Simulation summary

formula	symmetry	method	remark	formation enthalpy [eV/atom]
MgCdTe2	P-4m2	DFT (PBE)	doubtful: it includes the strain energy of another functional's geometry	-0.65
AlBNAs	P-6m2, hexagonal	PET-OMat-S+D3(BJ) (machine-learned potential)	-	-0.17